Computed values

With PBEsol on r2SCAN geometries, we obtain for one impact of a neutral 5 eV Cl atom on clean Mo(110) (arriving at 90° to the surface plane, directed at a point 0.1 Å from the highest molybdenum atom, line of approach 0.10 Å from top Mo and 1.47 Å from Mo 2.1 Å down from the top, target at 0 K, as the force on the impinging particle reaches its maximum) (remark: not checked against measurements; one trajectory, not a mean) an E_pot relative to the resting slab plus the isolated projectile of 2.85 eV. With r2SCAN+rVV10, we obtain for sulfur adatom on a free-standing MoS2 monolayer (adsorbate surface density 0.72 × 10¹⁸ m⁻²) (remark: not checked against measurements) an adsorption energy (negative if bound) of -2.02 eV. With HSE06, we obtain for a carbon–oxygen defect pair (C_N–O_i) in β-silicon nitride in No. 176 (minimum-energy configuration at every charge state) (remark: its two charges lie on unlike sites or axes; not checked against measurements) a charge-state transition level (+1/0) referenced to the VBM of 1.26 eV, a dε(+1/0)/dP, referenced to the VBM of -49 meV/GPa and a pressure coefficient of EC − ε(+1/0) of 63 meV/GPa. With r2SCAN ΔSCF, we obtain for an O atom (neighbours Ga at 1.93 Å (which has 4 O), Zn at 2.02 Å (3 O), Zn at 2.13 Å (4 O), In at 2.14 Å (5 O); 2.79 Å from the defect) at an O vacancy holding one H (charge +1; as H on metal; the missing O was bonded to 1 In, 1 Ga and 2 Zn; nearest metals Ga at 1.8 Å, Zn at 2.0 Å, Zn at 2.4 Å, In at 2.6 Å and Zn at 3.5 Å) in amorphous mixed oxide of indium, gallium and zinc in the atomic proportions 2:1:3 (remark: not checked against measurements; a learned potential made the glass; without the cell's charged background, about 0.2 eV higher per unit of positive charge) a ΔBE(O 1s) relative to the O mean in the defect-free film of 0.72 eV. With LDA on r2SCAN+rVV10 geometries, we obtain for a free-standing (101) film of 6 cation layers cut from tetragonal (P42/nmc) HfO2 (indexed on a 3.6 × 3.6 × 5.2 Å cell, bare, doped with 2 Lu for Hf and 1 O vacancy per 45 Å² cell, dopants in the outermost cation layer) (remark: not checked against measurements; the doped film is only metastable) a solution energy (taking up bixbyite Lu2O3 and giving off monoclinic HfO2) of -0.459 eV per Lu and a change in E_vac(dopant side) − E_vac(far side) due to doping of 0.02 eV. With r2SCAN+rVV10 with HSE06 band edges, we obtain for antimony replacing tellurium (Sb_Te) in monoclinic arsenic telluride (Wyckoff position 4i, 3-fold coordinated by As at 2.82 Å on average, chemical potentials chosen to minimize the formation energy, μ_Sb = -0.31 eV and μ_Te = -0.01 eV referenced to the elements) (remark: not checked against measurements) an E_form at the VBM (q = +1) of 1.01 eV, an E_form at the VBM (q = -1) of 1.15 eV and a ΔHf (EF = E_VBM + Eg/2) of 0.77 eV. Calculations on the aqueous conversion of [RuF(OH)5]²⁻ (octahedral, triplet) to [RuF(OH)5]²⁻ (octahedral, singlet) with LC-ωPBE-D3(BJ)/SMD//B3LYP-D4 with no outer waters (remark: not checked against measurements; a species may have a lower form) yield a standard Gibbs free energy change at 25 °C of 80.9 kJ mol⁻¹. With ωB97M-V//r2SCAN+rVV10, we obtain for HI adsorbed on Si(100)-(2×1), with one OH and one H on each dimer, and every OH on the same side of the row (coverage 0.85 per nm², intact) (remark: not checked against measurements; at best metastable, as a reacted form is lower in r2SCAN+rVV10) an adsorption energy (negative if bound) of -0.32 eV. With HSE06, we obtain for arsenic replacing selenium (As_Se) in zinc blende ZnSe (remark: not checked against measurements) a free-to-bound emission linewidth at 300 K (electron capture in charge state 0) of 0.34 eV. Calculations on the gas-phase reaction HfCp2Me2 + NH3 → HfCp2Me(NH2) + CH4 with transition-state theory on ωB97M-V//PBE0-D3(BJ) (remark: not checked against measurements; the barrier from the reactants' complex may be much higher) yield a log10 k_eff (s⁻¹) per molecule at 100 Pa co-reactant pressure and 200 °C of -7.3, a log10 k_eff (s⁻¹) per molecule at 100 Pa co-reactant pressure and 300 °C of -5.7 and a log10 k_eff (s⁻¹) per molecule at 100 Pa co-reactant pressure and 400 °C of -4.5. With HSE06 on r2SCAN geometries, we obtain for one additional Cu atom in an amorphous SiOₓ network with x = 1.75 (ground-state site in each structural model, averaged over models) (remark: not checked against measurements; the glass is a bond-switching model) a charge-state transition level (+1/0) referenced to the VBM of 3.60 eV and a charge-state transition level (0/−1) referenced to the VBM of 3.79 eV. Calculations on an O atom (bonded to 1 Ga at 1.89 Å, 1 Zn at 1.99 Å and 1 Hf at 2.10 Å; 0.7 Å into the amorphous InGa3Zn2O8 from the interface) in a stack of non-crystalline HfO2 layer over a non-crystalline InGa3Zn2O8 underlayer with r2SCAN ΔSCF on HSE06 geometries (remark: atoms' shifts narrowly missed their lab check; one small model of the interface) yield an O 1s binding energy shift relative to the average inside the amorphous InGa3Zn2O8 of -0.49 eV. With r2SCAN, we obtain for substitutional gallium (Ga_W) in W (tungsten) in No. 229 (remark: the same calculation in PBEsol missed its lab check) a relaxation volume ΔV_rel of -1.2 Å^3, a formation energy sensitivity to equibiaxial tensile strain in the (110) plane, ∂E_form/∂ε of 30 meV/% and a strain coefficient of the formation energy for uniaxial stress along [100], tension positive of 12 meV/%. With a collision-limit estimate on r2SCAN-D4//PBE0-D3(BJ), we obtain for the gas-phase reaction Mg(dmap)2 → Mg(dmap) + dmap (dmap: 1-dimethylamino-2-propoxo) (remark: not checked against measurements) an upper limit of log10 k∞ (k∞ in s⁻¹) at 200 °C of -27.7, an upper limit of log10 k∞ (k∞ in s⁻¹) at 300 °C of -19.1 and an upper limit of log10 k∞ (k∞ in s⁻¹) at 400 °C of -13.0. Calculations on the reaction N-H* + N-AlEt2* → (N)2AlEt* + C2H6 (later ligand exchange; following N-H* + AlEt3 → N-AlEt2* + C2H6; the grafted Al is bonded to one N and one NH2 of the surface) on NH2- and H-covered AlN(10-10), each outermost Al bearing one NH2 and each outermost N one H (0.93 nm² supercell) with ωB97M-V//r2SCAN+rVV10 (remark: not checked against measurements) yield a reaction energy ΔEr to the isolated products of 0.79 eV, an overall reaction energy to separated products, best site found of 0.23 eV, a reaction energy to the adsorbed products, before desorption of 0.51 eV and a desorption energy of the volatile product of 0.29 eV. Calculations on solid Mo(C11H19N2)2(NtBu)O (C11H19N2 has SMILES CC(C)(C)c1cc(C(C)(C)C)[n-]n1) (2 formula units per primitive cell of the P-1 molecular crystal) with rev-vdW-DF2 yield a mass density of 1.275 g/cm^3.